DFT results

At the r²SCAN level, an O atom (bonded to 2 In and 1 Zn; to 3 In and 1 Zn without the defect; 3.85 Å from the defect) at an O vacancy holding one H (charge -1; as H on metal; the missing O was bonded to 1 In, 1 Ga and 1 Zn; nearest metals Ga at 1.4 Å, In at 1.7 Å, Zn at 2.2 Å, Zn at 3.3 Å and In at 3.5 Å) in amorphous InGaZnO4 (remark: such values missed their lab check; a learned potential made the glass; metals trap two of the electrons, and in HSE06 such forms are almost never as stable as charge +1) shows a ¹⁷O quadrupole coupling C_Q (eQV_zz/h) of 4.14 MHz and a quadrupolar asymmetry parameter ηQ of 0.28.